α-Al2O3, Mg at the Al position (MgAl), charge -1, atom: Al with 6 O at 1.89 to 1.93 Å, 2.7 Å from the defect by PBEsol ΔSCF on r2SCAN geometries (remark: such values missed their lab check, which had only other elements) → Al 2p core-electron binding energy shift (ΔCEBE) relative to the pristine lattice -0.55 eV